{"compound": "Ti2Ir2BiAs", "space_group": "Pm", "system": "O on As's site, site 1b at 0.12 0.5 0.88, in the growth that favours it most", "method": "r²SCAN with HSE06 band edges", "remark": "further charges may be stable", "defect formation energy at the valence band maximum (q = 0) [eV]": 5.89, "defect formation energy at the valence band maximum (q = -1) [eV]": 6.07, "defect formation energy at the valence band maximum (q = -2) [eV]": 6.89, "defect formation energy at the valence band maximum (q = -3) [eV]": 7.74}
{"compound": "zircon-type HfSiO₄", "system": "V_Si–V_O pair", "method": "hybrid DFT (HSE06)", "remark": "v_O–v_Si can rearrange into a lower defect", "triple acceptor level (2−/3−) above Ev [eV]": 6.13, "triple acceptor level (2−/3−) below Ec [eV]": 1.11}
{"compound": "hexagonal Zr₅MnSb₃(0001) surface", "space_group": "No. 189", "system": "terminated by 2 Zr over Mn", "method": "DFT (r2SCAN)", "work function [eV]": 3.25}
{"compound": "monoclinic HfZrO₄", "space_group": "No. 7", "system": "Ta_Hf–Al_Hf pair, ordered alloy structure", "method": "hybrid DFT (HSE06)", "remark": "some electrons of Al_Hf–Ta_Hf(-4) may be the host's own; Al_Hf–Ta_Hf(-4) may not be converged", "metastable transition level (3−/4−) above Ev [eV]": 5.18, "metastable transition level (3−/4−) below Ec [eV]": 0.40}